DFT results

| Compound | Symmetry | Functional | Density of electronic states g(E) within roughly 0.2 eV on either side of the Fermi level [states/eV per atom] |
|---|---|---|---|
| cesium tin telluride (CsSnTe2) | I4/mcm | optB86b-vdW | 0.417 |